Calculated properties

- Si$_3$GeSn$_2$ (space group P3m1), neutral antisite Sn on the Ge sublattice, 24-atom cell: PBE+D3 electronic density of states near the Fermi level (within about 0.4 eV) 0.045 states/eV per atom
- HgBa2Ca2Cu3O8 (space group P4/mmm): PBE electronic density of states near the Fermi level (within about 0.4 eV) 0.154 states/eV per atom
- Cd4SSe2Te (space group Pm), neutral Cd vacancy (site 3 of 4), 32-atom cell, from the pure elements: LDA (remark: doubtful: it includes the strain energy of another functional's geometry) ΔE$_f$ 3.29 eV
- Al$_2$CTe (space group R3m), (11$\bar{2}$0) surface plane, 3.6 Å film: HSE06 calculated E$_g$^dir 2.379 eV
- ordered In$_{0.25}$Ga$_{0.5}$Al$_{0.25}$P (space group Amm2), neutral antisite In on the Al sublattice, 32-atom cell: r2SCAN average nearest-neighbor outward relaxation at the defect site 0.135 Å, greatest distance moved by any host atom 0.143 Å
- ordered InP$_{0.5}$As$_{0.5}$ (space group R$\bar{3}$m), Sn substituting for P, 1 in 7: PBE lattice parameter a 4.057 Å, unit-cell parameter c 19.47 Å, doped-site bond distance d$_{avg}$, averaged over the 6 nearest neighbours 3.092 Å, atomic volume change ΔΩ/Ω$_0$ 2.747 %
- RuCoPtNi (space group P4mm), Cu substituting for Co, 12.5% Cu: PBEsol lattice parameter a 2.626 Å, unit-cell parameter c 7.152 Å, doped-site bond distance d$_{avg}$, averaged over the 12 nearest neighbours 2.607 Å, atomic volume change ΔΩ/Ω$_0$ 0.274 %
- ordered In$_{0.5}$Ga$_{0.5}$N (space group P3m1), neutral interstitial Ga, 48-atom cell: PBEsol greatest distance moved by any host atom 1.301 Å
- ordered Ge$_{0.5}$Sn$_{0.5}$S$_{0.5}$Te$_{0.5}$ (space group R3m): SCAN calculated energy band gap 0.53 eV
- rutile-type IrO$_2$, (110) surface plane, 12.6 Å film: PBEsol electronic density of states near the Fermi level (within about 0.2 eV) 0.604 states/eV per atom
- Sc$_3$B$_5$N$_8$ (space group Cm): PBEsol calculated energy band gap 1.71 eV
- TiRh (space group P$\bar{6}$m2): PBEsol electronic density of states near the Fermi level (within about 0.2 eV) 1.454 states/eV per atom, average Fermi velocity 2.664 10⁵ m/s